Si(100) 2×1 with each dimer OH-capped on one atom and H-capped on the other, the OH-capped atoms all on the same side of the row, etch step (*Si)2(*SiH)Si(OH) + HF(g) → (*Si)2(*SiH)SiF + H2O(g) (HF replacing OH), surface unit cell of 1.18 nm²
functional: transition-state theory on HSE06-D3(BJ)//r²SCAN+rVV10
remark: r2SCAN+rVV10 missed its lab check on barriers
log10 of the rate of crossing the barrier in s⁻¹ (from the gas at 1 Torr, per free site, 250 °C): -1.0
log10 of the rate of crossing the barrier in s⁻¹ (from the gas at 1 Torr, per free site, 600 °C): 0.2
log10 of the rate constant of crossing the barrier in s⁻¹ (from the adsorbed state, 25 °C): -4.0
log10 of the rate constant of crossing the barrier in s⁻¹ (from the adsorbed state, 250 °C): 2.9
log10 of the rate constant of crossing the barrier in s⁻¹ (from the adsorbed state, 600 °C): 6.5

otherwise H-covered Si(110), reaction Si2H6(g) → SiH3* + SiH3* (dissociative adsorption; SiH3 goes to the Ge atom and SiH3 to the Si atom) at two bonded surface atoms (bare Si and bare Ge), 1.25 nm² cell
functional: transition-state theory on r²SCAN+rVV10
remark: this method missed its lab check on barriers
log10 of the rate of crossing the barrier in s⁻¹ (from the gas at 1 Torr, per free site, 400 °C): 0.6
log10 of the rate of crossing the barrier in s⁻¹ (from the gas at 1 Torr, per free site, 600 °C): 0.8
log10 of the rate of crossing the barrier in s⁻¹ (from the gas at 1 Torr, per free site, 800 °C): 1.0
log10 of the rate of crossing the barrier in s⁻¹ (from the gas at 1 Torr, per free site, 1000 °C): 1.2
log10 of the rate constant of crossing the barrier in s⁻¹ (from the adsorbed state, 400 °C): 8.4
log10 of the rate constant of crossing the barrier in s⁻¹ (from the adsorbed state, 600 °C): 9.2

α-cristobalite SiO2(101) with 4.9 single silanols per nm², reaction O-SiMe2(NMe2)* + NH2 → O-SiMe(NMe2)(CH2)* + NH3 (hydrogen abstraction by a radical; following O-H* + SiMe2(NMe2)2 → O-SiMe2(NMe2)* + HNMe2; the grafted Si is bonded to one O of the surface), 1.63 nm² cell
functional: transition-state theory on HSE06-D3(BJ)//r²SCAN+rVV10
remark: not checked against measurements; depends on whether the radical takes a hydrogen bond
log10 of the rate of crossing the barrier in s⁻¹ (from the gas at 1 Torr, per free site, 100 °C): 0.6
log10 of the rate of crossing the barrier in s⁻¹ (from the gas at 1 Torr, per free site, 200 °C): 1.2
log10 of the rate of crossing the barrier in s⁻¹ (from the gas at 1 Torr, per free site, 300 °C): 1.6
log10 of the rate of crossing the barrier in s⁻¹ (from the gas at 1 Torr, per free site, 400 °C): 1.9
log10 of the rate constant of crossing the barrier in s⁻¹ (from the adsorbed state, 100 °C): 7.3
log10 of the rate constant of crossing the barrier in s⁻¹ (from the adsorbed state, 200 °C): 8.3

(0001)-oriented β-Si$_{3}$N$_{4}$ covered by NH$_{2}$ and NH species at respective areal densities of 6.0 and 6.0 per nm², etch step (*N)2(*NH)HfF + H2O(g) → (*N)2HfF(OH)···*NH2 (H2O adding across the Hf-N back bond (to *NH); Hf in place of the reacting Si atom; the site also has a dative bond to *NH), 1.50 nm² supercell
functional: transition-state theory on rev-vdW-DF2//r²SCAN+rVV10
remark: r2SCAN+rVV10 missed its lab check on barriers
log10 of the rate of crossing the barrier in s⁻¹ (from the gas at 1 Torr, per free site, 25 °C): 4.6
log10 of the rate of crossing the barrier in s⁻¹ (from the gas at 1 Torr, per free site, 250 °C): 3.2
log10 of the rate of crossing the barrier in s⁻¹ (from the gas at 1 Torr, per free site, 600 °C): 2.6
log10 of the rate constant of crossing the barrier in s⁻¹ (from the adsorbed state, 25 °C): 6.5
log10 of the rate constant of crossing the barrier in s⁻¹ (from the adsorbed state, 250 °C): 9.3
log10 of the rate constant of crossing the barrier in s⁻¹ (from the adsorbed state, 600 °C): 10.9